Computed values

formula & system & method & remark & isotropic part of the ¹¹⁵In hyperfine tensor [MHz] & ¹¹⁵In hyperfine coupling tensor principal component (smallest in magnitude) [MHz] & middle eigenvalue of the In-115 hyperfine matrix (ordered by magnitude) [MHz] & principal ¹¹⁵In hyperfine coupling constant of greatest magnitude [MHz] \\
\hline
a-InGaZnO$_{4}$ (low density, 5.24 g/cc) & In atom (neighbours O at 2.05, 2.08, 2.19, 2.19 and 2.20 Å; nearest metal Zn at 3.03 Å; 4.69 Å from the defect) at an O vacancy (charge +1; the missing O was bonded to 2 Ga and 1 Zn; nearest metals Ga at 1.8 Å, Zn at 2.1 Å, Ga at 2.5 Å, In at 3.4 Å and In at 3.7 Å) & LAK on r²SCAN geometries & not checked against measurements; a learned potential made the glass; the isotropic part lacks core polarization; this form is never the stable one in HSE06 & 29.1 & 27.7 & 28.4 & 31.0 \\
a-InGaZnO (In:Ga:Zn = 4:1:1) & In atom (neighbours O at 2.13, 2.17, 2.17, 2.22, 2.24 and 2.38 Å; nearest metal Zn at 2.80 Å; 3.72 Å from the defect) at an O vacancy holding one H (charge 0; as H on metal; the missing O was bonded to 3 In and 1 Zn; nearest metals Zn at 1.6 Å, In at 2.1 Å, In at 2.2 Å, In at 3.6 Å and In at 3.6 Å) & LAK on r²SCAN geometries & not checked against measurements; a learned potential made the glass; the isotropic part lacks core polarization; this form is never the stable one in HSE06 & 55.9 & 53.2 & 53.6 & 61.0 \\
a-InGaZnO (In:Ga:Zn = 2:1:1) & In atom (neighbours O at 2.10, 2.11, 2.12, 2.18 and 2.19 Å; nearest metal In at 3.07 Å; 4.87 Å from the defect) at an O vacancy (charge +1; the missing O was bonded to 2 In and 2 Zn; nearest metals In at 2.1 Å, Zn at 2.2 Å, In at 2.3 Å, Zn at 2.5 Å and Zn at 3.5 Å) & r²SCAN & not checked against measurements; a learned potential made the glass; it may ionize in a larger cell; this method's Ga and In couplings were 30 to 70% too small in two measured radicals; the isotropic part lacks core polarization; this form is never the stable one in HSE06 & 74.3 & 72.8 & 73.0 & 77.2 \\
In-Ga-O in the amorphous phase (In:Ga at. ratio 1:2) & In atom (neighbours O at 2.05, 2.12, 2.13, 2.13 and 2.32 Å; nearest metal In at 3.35 Å; 3.89 Å from the defect) at an O vacancy holding one H (charge 0; as H on metal; the missing O was bonded to 3 In and 1 Ga; nearest metals Ga at 1.8 Å, In at 2.2 Å, In at 2.4 Å, In at 2.8 Å and Ga at 3.0 Å) & HSE06 on r²SCAN geometries & not checked against measurements; a learned potential made the glass; this method's Ga and In couplings were 30 to 70% too small in two measured radicals; the isotropic part lacks core polarization; this form is never the stable one in HSE06 & 69.5 & 67.4 & 67.5 & 73.7 \\
amorphous In-Zn oxide (In:Zn = 1:2) & In atom (neighbours O at 2.05, 2.13, 2.15, 2.15 and 2.20 Å; nearest metal Zn at 2.93 Å; 3.23 Å from the defect) at an O vacancy holding two H (charge +1; as two H on metals; the missing O was bonded to 1 In and 3 Zn; nearest metals Zn at 1.7 Å, In at 1.9 Å, Zn at 2.2 Å, Zn at 2.7 Å and In at 3.2 Å) & HSE06 on r²SCAN geometries & a learned potential made the glass; this method's Ga and In couplings were 30 to 70% too small in two measured radicals; the isotropic part lacks core polarization; this form is never the stable one in HSE06 & -24.8 & -23.4 & -24.9 & -26.0 \\
amorphous In-Ga-Zn oxide (In:Ga:Zn = 1:4:1) & In atom (neighbours O at 2.07, 2.12, 2.14, 2.14 and 2.14 Å; nearest metal Ga at 3.29 Å; 4.64 Å from the defect) at an O vacancy (charge +1; the missing O was bonded to 3 Ga; nearest metals Ga at 1.6 Å, Ga at 1.8 Å, Ga at 2.4 Å, Ga at 3.6 Å and Ga at 3.7 Å) & LAK on r²SCAN geometries & not checked against measurements; a learned potential made the glass; the isotropic part lacks core polarization; this form is never the stable one in HSE06 & 56.5 & 53.3 & 53.9 & 62.3 \\
amorphous In-Ga-Zn oxide (In:Ga:Zn = 2:1:2) & In atom (neighbours O at 2.01, 2.07, 2.08 and 2.09 Å; nearest metal Zn at 3.07 Å; 2.09 Å from the defect) at an O vacancy (charge +1; the missing O was bonded to 2 In and 1 Zn; nearest metals In at 2.0 Å, In at 2.1 Å, Zn at 2.3 Å, Zn at 2.9 Å and Ga at 3.6 Å) & r²SCAN & not checked against measurements; a learned potential made the glass; it may ionize in a larger cell; this method's Ga and In couplings were 30 to 70% too small in two measured radicals; the isotropic part lacks core polarization; this form is never the stable one in HSE06 & 702 & 674 & 678 & 754 \\
a-InGaZnO (In:Ga:Zn = 10:1:1) & In atom (neighbours O at 2.13, 2.14, 2.16, 2.23 and 2.23 Å; nearest metal Zn at 3.09 Å; 2.7 Å from the defect) at an O vacancy (charge +1; the missing O was bonded to 4 In; nearest metals In at 2.2 Å, In at 2.3 Å, In at 2.4 Å and In at 2.7 Å) & r²SCAN & not checked against measurements; a learned potential made the glass; it may ionize in a larger cell; this method's Ga and In couplings were 30 to 70% too small in two measured radicals; the isotropic part lacks core polarization; this form is never the stable one in HSE06 & 291 & 289 & 290 & 293 \\
a-InGaZnO (In:Ga:Zn = 1:2:1) & In atom (neighbours O at 2.09, 2.14, 2.17, 2.21 and 2.27 Å; nearest metal Ga at 2.97 Å; 2.28 Å from the defect) with the most spin in its sphere at an O vacancy (charge +1; the missing O was bonded to 2 In, 1 Ga and 1 Zn; nearest metals Zn at 2.1 Å, In at 2.2 Å, In at 2.3 Å, Ga at 2.5 Å and In at 3.3 Å) & r²SCAN & not checked against measurements; a learned potential made the glass; this method's Ga and In couplings were 30 to 70% too small in two measured radicals; the isotropic part lacks core polarization; this form is never the stable one in HSE06 & 1451 & 1391 & 1396 & 1566 \\
amorphous In-Ga-Zn oxide (In:Ga:Zn = 4:2:3) & In atom (neighbours O at 2.11, 2.13, 2.14, 2.15 and 2.16 Å; nearest metal Zn at 3.03 Å; 3.25 Å from the defect) at an O vacancy (charge +1; the missing O was bonded to 1 In, 1 Ga and 1 Zn; nearest metals Ga at 1.7 Å, In at 2.0 Å, Zn at 2.3 Å, In at 3.2 Å and Zn at 3.4 Å) & r²SCAN & not checked against measurements; a learned potential made the glass; this method's Ga and In couplings were 30 to 70% too small in two measured radicals; the isotropic part lacks core polarization; this form is never the stable one in HSE06 & -26.0 & -24.9 & -25.7 & -27.4 \\
a-InGaZnO (In:Ga:Zn = 2:3:1) & In atom (neighbours O at 2.06, 2.10, 2.16, 2.24, 2.27 and 2.36 Å; nearest metal Ga at 3.15 Å; 5.46 Å from the defect) at an O vacancy (charge +1; the missing O was bonded to 1 In and 2 Ga; nearest metals Ga at 1.7 Å, In at 2.1 Å, Ga at 2.3 Å, Ga at 3.2 Å and Ga at 3.7 Å) & r²SCAN & not checked against measurements; a learned potential made the glass; this method's Ga and In couplings were 30 to 70% too small in two measured radicals; the isotropic part lacks core polarization; this form is never the stable one in HSE06 & 56.6 & 54.3 & 54.6 & 60.9 \\
In-Zn-O in the amorphous phase (In:Zn at. ratio 1:1) & In atom (neighbours O at 2.12, 2.15, 2.19, 2.26 and 2.32 Å; nearest metal Zn at 3.04 Å; 2.18 Å from the defect) with the most spin in its sphere at an O vacancy (charge +1; the missing O was bonded to 2 In and 3 Zn; nearest metals Zn at 1.9 Å, In at 2.2 Å, Zn at 2.4 Å, Zn at 2.6 Å and In at 2.6 Å) & r²SCAN & not checked against measurements; a learned potential made the glass; it may ionize in a larger cell; this method's Ga and In couplings were 30 to 70% too small in two measured radicals; the isotropic part lacks core polarization; this form is never the stable one in HSE06 & 1737 & 1679 & 1682 & 1849 \\
a-InGaZnO (In:Ga:Zn = 5:1:3) & In atom (neighbours O at 2.08, 2.09, 2.11, 2.22 and 2.34 Å; nearest metal Ga at 3.13 Å; 2.48 Å from the defect) at an O vacancy (charge +1; the missing O was bonded to 3 In and 1 Zn; nearest metals Zn at 1.8 Å, In at 2.2 Å, In at 2.3 Å, In at 2.5 Å and In at 3.6 Å) & HSE06 on r²SCAN geometries & not checked against measurements; a learned potential made the glass; it may ionize in a larger cell; this method's Ga and In couplings were 30 to 70% too small in two measured radicals; the isotropic part lacks core polarization; this form is never the stable one in HSE06 & 123 & 120 & 120 & 129 \\
amorphous In-Ga-Zn oxide (In:Ga:Zn = 3:1:2) & In atom (neighbours O at 2.00, 2.08, 2.23, 2.24 and 2.25 Å; nearest metal Zn at 3.13 Å; 2.74 Å from the defect) at interstitial H (charge 0; as H on metal; nearest metals Zn at 1.7 Å, Zn at 1.9 Å, In at 2.7 Å, Ga at 3.1 Å and In at 3.3 Å) & r²SCAN & a learned potential made the glass; the structure isn't a minimum in HSE06; this method's Ga and In couplings were 30 to 70% too small in two measured radicals; the isotropic part lacks core polarization; this form is never the stable one in HSE06 & -42.7 & -41.4 & -42.3 & -44.5 \\
a-InGaZnO (In:Ga:Zn = 1:3:2) & In atom (neighbours O at 2.05, 2.10, 2.11, 2.24 and 2.27 Å; nearest metal Ga at 3.03 Å; 4.26 Å from the defect) at an O vacancy (charge +1; the missing O was bonded to 1 In and 2 Zn; nearest metals In at 2.0 Å, Zn at 2.0 Å, Zn at 2.5 Å, In at 3.4 Å and In at 3.4 Å) & LAK on r²SCAN geometries & not checked against measurements; a learned potential made the glass; the isotropic part lacks core polarization; this form is never the stable one in HSE06 & 43.1 & 42.5 & 42.9 & 43.8 \\